r²SCAN gives Co3IrNi2 in P2/m an average Ir-site bond length (12 nearest neighbors) of 2.554 Å.
r²SCAN predicts that Co2Ir2CuRu2 in Pm, #6 has an average Ir-site bond length (12 nearest neighbors) of 2.685 Å.
GGA-PBEsol gives Ir6Cu3AlIn2 in C2/m, #12 an average Ir-site bond length (12 nearest neighbors) of 2.727 Å.